Simulation summary

HSE06 run on monoclinic K₂YSbSe₄ (P2/m), Se-site P (next to 1 Sb and 2 Y), 1 in 16 finished: calculated HOMO-LUMO energy gap ΔE_HL = 0.000 eV
HSE06 run on orthorhombic MgZn₂CrN₄ (Pmn2₁), Zn-site Ga, 1 in 8 finished: calculated HOMO-LUMO energy gap ΔE_HL = 1.270 eV, net spin magnetisation per cell = 1 μB, maximum spin magnetic moment on a single atom = 0.890 μB
HSE06 run on orthorhombic PdCuGaO₄ (Imma), neutral vacancy on the Cu sublattice, 28-atom cell finished: calculated HOMO-LUMO energy gap ΔE_HL = 0.358 eV, net spin magnetisation per cell = 1 μB, maximum spin magnetic moment on a single atom = 0.761 μB
WC run on monoclinic BaTeSe₂ (C2/c), neutral vacancy on the Ba sublattice, 32-atom cell finished: calculated HOMO-LUMO energy gap ΔE_HL = 0.000 eV